Compound, Theory, Remark, Reaction entropy at 298 K and 1 bar [J/(mol K)], Zero-point contribution to the reaction enthalpy [kJ/mol]
gas-phase addition Mo((CH3)3CN)2Cl2 + BH3 → MoH(BH2NC(CH3)3)((CH3)3CN)Cl2, ωB97X-D3(BJ), "a species has a lower, rearranged form", -157.0, 14.2